Simulation summary

| formula | space group | case | functional | remark | formation energy [eV] |
|---|---|---|---|---|---|
| TaMo3S7Te | P3m1 | neutral Ta interstitial, 36-atom cell, from the pure elements | HSE | doubtful: it includes the strain energy of another functional's geometry | 1.64 |